With HSE, we obtain for Y2O3 (space group R-3c) a calculated E_g (direct) of 6.16 eV and a calculated electronic band gap E_g with SOC included of 6.05 eV. In the lab, Y2O3 (Ia-3) shows a band gap of 5.8 eV and a band gap of 5.6 eV (approximate).
With HSE, we obtain for LuO(OH) (space group Pmn21) a calculated E_g (direct) of 6.30 eV.
With HSE, we obtain for monoclinic Lu4Al2O9 a calculated E_g (direct) of 5.79 eV.
Calculations on Lu2MgO4 (space group Fd-3m) with r²SCAN yield a calculated E_g (direct) of 4.19 eV.